Calculated properties

HSE06 ΔSCF on r2SCAN+rVV10 geometries run on amorphous SiO₂ after drying, with 1.4 free OH/nm² and exposed, strained Si centers, C atom (bonded to H, N and C, and to Si of the surface) of intact adsorbed pyrrole, surface coverage 0.69 nm⁻² (remark: its lab check passed, but had no case like this; one small patch, and a learned potential made the glass; the surface is metastable, as it has a lower form) finished: C 1s core ionization energy (relative to the vacuum level of the surface with no adsorbate, calibrated using one experimental peak) = 292.15 eV